At the r2SCAN meta-GGA level, In on Hf's site next to Ta on Hf's site in monoclinic HfO2 (space group P21/c) shows a minimum energy found with respect to the nearest pair for charge 0 and defect–defect distance 4.54 Å of 0.15 eV.

According to r2SCAN meta-GGA, the C_N–As_N center in α-GaN has a minimum energy found with respect to the nearest pair for charge -1 and defect–defect distance 4.5 Å of -0.05 eV.